Crystal; Symmetry; Case; Theory; Remark; Result; expt.
NaO2Cl; Cmcm, orthorhombic; -; r²SCAN; doubtful: two programs disagree under PBEsol; lowest q = 0 optical phonon frequency ν_opt (minus sign if imaginary) -77.74 1/cm; -
PbNiCu2O4; P2/m, monoclinic; -; r²SCAN; not the ground state; lowest q = 0 optical phonon frequency ν_opt (minus sign if imaginary) 52.66 1/cm; -
CsClF6; R-3; -; PET-MAD-S 1.6 (machine-learned potential); without LO-TO splitting; top zone-centre optical mode 576 1/cm; -
Cd5Hg2S6Se; Imm2; +1% uniaxial strain along [100]; PET-OMat-S (machine-learned potential); -; mean atomic volume 27.0 Å³ per atom; -
infinite-layer CuCaO2; -; -; PBEsol; -; mean atomic volume 11.5 Å³ per atom; -
Ga6LaSi; P4/mmm, tetragonal; -; r²SCAN; -; mean atomic volume 19.7 Å³ per atom; -
Ir2RhSc; P4/mmm, tetragonal; -; RPA@r²SCAN; -; formation enthalpy -0.63 eV atom⁻¹; -
AlGa3N3Sb; Amm2, orthorhombic; -; MACE-MPA-0 (machine-learned potential); -; K0 83 GPa; -
ZnS; P3m1; +1% biaxial strain in the (10-10) plane; HSE06; -; "c lattice constant 31.65 Å; density 4.004 g/cm³; average nearest-neighbor distance 2.353 Å; d_min(Zn–first shell) 2.352 Å; distance from zinc to the furthest atom in its first coordination sphere 2.367 Å; ε⊥ (normal to the (10-10) plane) -0.785 %"; unstrained ZnS (wurtzite, P63mc): density = 4.1 g/cm³ (300 K)
FeAsTe; P21/c; -3% uniaxial strain along [010], other dimensions held; PET-OMat-S (machine-learned potential); without LO-TO splitting; top zone-centre optical mode 332 1/cm; -
Ba2CuAg; R3m; -; PBEsol; -; "directionally averaged resistivity–mean free path product 28.31 10⁻¹⁶ Ω m²; ab-plane ρ × λ 25.57 10⁻¹⁶ Ω m²; ρλ along the c-axis 36.03 10⁻¹⁶ Ω m²; νH 0.303; isotropic aggregate VP 2.395 km s⁻¹; polycrystalline transverse sound velocity 1.274 km s⁻¹"; -
AgCaSeI; R-3m, rhombohedral; -; LDA; -; mean atomic volume 27.4 Å³ per atom; -